Computed values

Compound & Space group & Case & Theory & Remark & Result \\
\hline
D022 HfAl$_{3}$ & - & - & MACE-MPA-0 (machine-learned potential) & - & formation energy per atom -0.39 eV atom⁻¹ \\
MgCdGa$_{2}$Al$_{2}$O$_{8}$ & No. 44 & +1% uniaxial strain along [100] & r2SCAN & - & V/N 10.5 Å³ per atom \\
CdZnS$_{2}$ & No. 115 & - & r2SCAN & - & computed direct band gap 1.927 eV \\
Rb$_{2}$NaBiCl$_{6}$ & No. 123 & - & PBE & - & V/N 34.1 Å³ per atom \\
NbMoN$_{2}$ & No. 164 & -1% biaxial strain in the (0001) plane & PET-MAD-S 1.6 (machine-learned potential) & - & V/N 10.3 Å³ per atom \\
Ag$_{2}$AuAsCl$_{6}$ & No. 225 & - & PET-MAD-S 1.6 (machine-learned potential) & without LO-TO splitting & top zone-centre optical mode 313 cm⁻¹ \\
Fe$_{2}$Co$_{3}$Pt$_{3}$ & No. 99 & - & r2SCAN & - & total magnetic moment per atom 1.57 μB/atom \\
Mg$_{2}$Zn$_{2}$S$_{3}$Se & No. 1 & Cm order with 50% unlike pairs & r2SCAN & - & V/N 21.9 Å³ per atom \\